LuRu₃Si₂ (P6/mmm, no. 191)
functional: r2SCAN
bulk modulus: 200 GPa

matlockite-type lead fluorobromide
functional: r2SCAN
bulk modulus: 38 GPa

Ba₂Sc₂O₅ (P4/mmm, no. 123)
functional: r2SCAN
bulk modulus: 116 GPa

EuIr3P (I4/mmm)
functional: r2SCAN
bulk modulus: 202 GPa

WMo₂B₂ (Cmmm, no. 65)
functional: r2SCAN
bulk modulus: 326 GPa

ZrNiAs (P-62m)
functional: r2SCAN
bulk modulus: 160 GPa

Ti₅MoSb₂ (P4₂/mcm, no. 132)
functional: r2SCAN
bulk modulus: 137 GPa

BaCdBi₂ (I4/mmm, no. 139)
functional: r2SCAN
bulk modulus: 34 GPa